[scalar-relativistic r2SCAN] isolated neutral Li–Te atom pair, lowest electronic state found: energy of the HOMO with the atoms 0.8 Å apart = -5.13 eV, energy of the HOMO with the atoms 0.9 Å apart = -4.94 eV, energy of the HOMO with the atoms 1 Å apart = -4.80 eV, energy of the HOMO with the atoms 1.1 Å apart = -4.75 eV, energy of the HOMO with the atoms 1.2 Å apart = -4.82 eV, energy of the HOMO with the atoms 1.3 Å apart = -5.07 eV
[B2GP-PLYP-D3(BJ)//ωB97X-D3(BJ)] gaseous CrCl4⁺, doublet, cation of: chromium tetrachloride (remark: spin-contaminated): ΔEel(doublet → quartet) = 1.50 eV
[r2SCAN + T-matrix and Boltzmann transport] 3C-silicon carbide (F4̄3m), Gd at the C position, charge +3, Gd relaxed off the site, no free-carrier scattering, 1e20 defects/cm³ (remark: this method missed its lab check on dopants that give free carriers; the defect's scattering is probably a little low; may not be converged in the phonon mesh): 200 K lattice thermal conductivity = 148 W/m-K, 400 K lattice thermal conductivity = 107 W/m-K, 600 K lattice thermal conductivity = 85.8 W/m-K
[RPBE//rev-vdW-DF2] Pt7Zn12 (Pbam) (remark: not checked against measurements): Gibbs free energy of formation at 200 °C (harmonic approximation) = -0.466 eV atom⁻¹, Gibbs free energy of formation at 300 °C (harmonic approximation) = -0.463 eV atom⁻¹, Gibbs free energy of formation at 400 °C (harmonic approximation) = -0.461 eV atom⁻¹